First-principles data

[PBEsol0] ordered Cd0.75Zn0.25S in P-43m, pressurized to 4.5 GPa: calculated smallest direct gap = 3.007 eV